DFT results

## fluorine substituting for oxygen in amorphous indium gallium zinc oxide (In:Ga:Zn = 5:1:6), at an O site with original Zn–O bonds of 2.02 and 2.03 Å and In–O bonds of 2.17 and 2.19 Å
HISS results
remark: a learned potential made the glass; not checked against measurements; one site in one model
reaction energy ΔE for V_O (charge 0) + ½F$_{2}$ → filled site (charge +1) with E$_{F}$ at the conduction band minimum (negative if favourable): -5.03 eV
reaction energy ΔE for V_O (charge +2) + ½F$_{2}$ → filled site (charge +1) with E$_{F}$ at the conduction band minimum (negative if favourable): -4.87 eV

## chlorine substituting for oxygen in amorphous indium gallium zinc oxide (In:Ga:Zn = 5:1:3), O site originally coordinated by Ga (1.88 Å) and three In (2.16, 2.18 and 2.23 Å)
DD-PBE0 results
remark: a learned potential made the glass; not checked against measurements; one site in one model
reaction energy ΔE for V_O (charge 0) + ½Cl$_{2}$ → filled site (charge +1) with E$_{F}$ at the conduction band minimum (negative if favourable): -0.40 eV
reaction energy ΔE for V_O (charge +2) + ½Cl$_{2}$ → filled site (charge +1) with E$_{F}$ at the conduction band minimum (negative if favourable): -0.20 eV

## fluorine substituting for oxygen in amorphous indium gallium zinc oxide (In:Ga:Zn = 3:1:2), on O site, pre-defect bond distances to Ga/In/In = 1.90/2.04/2.20 Å
HSE06 (relaxed in HSE06) results
remark: a learned potential made the glass; not checked against measurements; one site in one model
reaction energy ΔE for V_O (charge 0) + ½F$_{2}$ → filled site (charge +1) with E$_{F}$ at the conduction band minimum (negative if favourable): -4.47 eV
reaction energy ΔE for V_O (charge +2) + ½F$_{2}$ → filled site (charge +1) with E$_{F}$ at the conduction band minimum (negative if favourable): -4.04 eV

## N_O in a-InGaZnO$_{4}$, where the host O atom was bonded to Zn at 2.16 Å and to In at 2.06, 2.21 and 2.24 Å
HSE06 (relaxed in HSE06) results
remark: a learned potential made the glass; not checked against measurements, and a related check on crystals missed; one site in one model; includes a lasting rearrangement of the glass
reaction energy ΔE for V_O (charge 0) + ½N$_{2}$ → filled site (charge -1) with E$_{F}$ at the conduction band minimum (negative if favourable): 0.57 eV
reaction energy ΔE for V_O (charge +2) + ½N$_{2}$ → filled site (charge -1) with E$_{F}$ at the conduction band minimum (negative if favourable): -0.52 eV

## F on O's site in amorphous In-Zn oxide (In:Zn = 5:1), at an O site originally bonded to Zn at 1.87 Å, Zn at 1.91 Å, In at 2.03 Å
DD-PBE0 results
remark: a learned potential made the glass; not checked against measurements; one site in one model
reaction energy ΔE for V_O (charge 0) + ½F$_{2}$ → filled site (charge +1) with E$_{F}$ at the conduction band minimum (negative if favourable): -4.46 eV
reaction energy ΔE for V_O (charge +2) + ½F$_{2}$ → filled site (charge +1) with E$_{F}$ at the conduction band minimum (negative if favourable): -4.65 eV

## fluorine incorporated in place of oxygen in an amorphous Ga-Zn-O network (Ga-to-Zn ratio of 1 to 2), O site originally coordinated by Ga (1.85 Å) and three Zn (1.97, 2.02 and 2.12 Å)
HISS results
remark: a learned potential made the glass; not checked against measurements; one site in one model
reaction energy ΔE for V_O (charge 0) + ½F$_{2}$ → filled site (charge +1) with E$_{F}$ at the conduction band minimum (negative if favourable): -4.33 eV
reaction energy ΔE for V_O (charge +2) + ½F$_{2}$ → filled site (charge +1) with E$_{F}$ at the conduction band minimum (negative if favourable): -5.75 eV

## Cl_O in a-In$_{2}$O$_{3}$, site-averaged value
r²SCAN results
remark: a learned potential made the glass; not checked against measurements; the sites that gave a value needn't be typical
reaction energy ΔE for V_O (charge 0) + ½Cl$_{2}$ → filled site (charge +1) with E$_{F}$ at the conduction band minimum (negative if favourable): -1.99 eV
reaction energy ΔE for V_O (charge +2) + ½Cl$_{2}$ → filled site (charge +1) with E$_{F}$ at the conduction band minimum (negative if favourable): -1.04 eV

## chlorine incorporated in place of oxygen in an amorphous In-Ga-O network (In-to-Ga ratio of 1 to 2), on O site, pre-defect bond distances to Ga/In/In = 1.82/2.10/2.21 Å
HISS results
remark: a learned potential made the glass; not checked against measurements; one site in one model
reaction energy ΔE for V_O (charge 0) + ½Cl$_{2}$ → filled site (charge +1) with E$_{F}$ at the conduction band minimum (negative if favourable): -1.86 eV
reaction energy ΔE for V_O (charge +2) + ½Cl$_{2}$ → filled site (charge +1) with E$_{F}$ at the conduction band minimum (negative if favourable): -3.18 eV

## N on O's site in amorphous In-Ga-Zn oxide (In:Ga:Zn = 1:3:2), at an O site originally bonded to Ga at 1.84 Å, Zn at 1.98 Å, Ga at 2.01 Å, Zn at 2.16 Å
r²SCAN results
remark: a learned potential made the glass; not checked against measurements, and a related check on crystals missed; one site in one model
reaction energy ΔE for V_O (charge 0) + ½N$_{2}$ → filled site (charge -1) with E$_{F}$ at the conduction band minimum (negative if favourable): -0.42 eV
reaction energy ΔE for V_O (charge +2) + ½N$_{2}$ → filled site (charge -1) with E$_{F}$ at the conduction band minimum (negative if favourable): -0.16 eV

## fluorine incorporated in place of oxygen in an amorphous In-Zn-O network (In-to-Zn ratio of 1 to 1), O site originally coordinated by Zn (1.97 Å) and three In (2.17, 2.17 and 2.22 Å)
HSE results
remark: a learned potential made the glass; not checked against measurements; one site in one model
reaction energy ΔE for V_O (charge 0) + ½F$_{2}$ → filled site (charge +1) with E$_{F}$ at the conduction band minimum (negative if favourable): -4.99 eV
reaction energy ΔE for V_O (charge +2) + ½F$_{2}$ → filled site (charge +1) with E$_{F}$ at the conduction band minimum (negative if favourable): -4.38 eV

## chlorine substituting for oxygen in amorphous indium gallium zinc oxide (In:Ga:Zn = 1:1:2), O site originally coordinated by Zn (1.97 Å) and three In (2.12, 2.17 and 2.30 Å)
DD-PBE0 results
remark: a learned potential made the glass; not checked against measurements; one site in one model; includes a lasting rearrangement of the glass
reaction energy ΔE for V_O (charge 0) + ½Cl$_{2}$ → filled site (charge +1) with E$_{F}$ at the conduction band minimum (negative if favourable): -1.00 eV
reaction energy ΔE for V_O (charge +2) + ½Cl$_{2}$ → filled site (charge +1) with E$_{F}$ at the conduction band minimum (negative if favourable): -1.65 eV

## fluorine substituting for oxygen in amorphous indium gallium zinc oxide (In:Ga:Zn = 10:1:1), in place of an O atom that had three In nearest neighbors at 2.09, 2.15 and 2.18 Å
r²SCAN results
remark: a learned potential made the glass; not checked against measurements; one site in one model
reaction energy ΔE for V_O (charge 0) + ½F$_{2}$ → filled site (charge +1) with E$_{F}$ at the conduction band minimum (negative if favourable): -5.08 eV
reaction energy ΔE for V_O (charge +2) + ½F$_{2}$ → filled site (charge +1) with E$_{F}$ at the conduction band minimum (negative if favourable): -4.45 eV